1. WRe3Se3Te5 (space group P3m1, no. 156): rev-vdW-DF2 calculated band gap Eg 0.00 eV